HSE06 on r²SCAN geometries gives an O atom (bonded to 2 In and 1 Zn; 3.76 Å from the defect) at an O vacancy (charge +2; the missing O was bonded to 1 In, 1 Ga and 1 Zn; nearest metals Zn at 2.2 Å, Ga at 3.0 Å, Zn at 3.4 Å, In at 3.4 Å and Zn at 3.4 Å) in amorphous InGaZnO4 of low density (5.24 g/cm³) (remark: such values missed their lab check; a learned potential made the glass; the structure isn't a minimum in HSE06; includes a lasting rearrangement of the glass) a ¹⁷O quadrupolar coupling constant C_Q of 4.93 MHz.